Computed values

* TiMoPt2Al4 (Pmmm): HSE formation energy -0.68 eV per atom
* Pt4YMg (No. 216): HSEsol lowest optical phonon at the zone centre (negative if imaginary) 11.55 cm⁻¹
* Cd2ZnPbSe2Te2 (No. 8): HISS volume 31.0 Å³ per atom
* SrIn2Ag3 (P6/mmm): MACE-MPA-0 (machine-learned potential) volume 24.2 Å³ per atom
* Sc2AsSe (No. 123): TPSS density of states within about 0.2 eV of the Fermi level 0.399 states/eV per atom, mean Fermi velocity 6.186 10⁵ m/s
* Al2GaP2As (No. 119): PBEsol+D3(BJ) transverse speed of sound in a polycrystal 3.594 km/s, elastic Debye temperature 433.4 K
* LuBaO6Br (No. 149): GGA-PBEsol volume 15.5 Å³ per atom
* TaRb2FrO4 (No. 121), +1% biaxial strain in the (001) plane: GGA-PBEsol energy relative to the unstrained cell 0.603 meV/atom, mean in-plane stress, positive in tension 0.417 GPa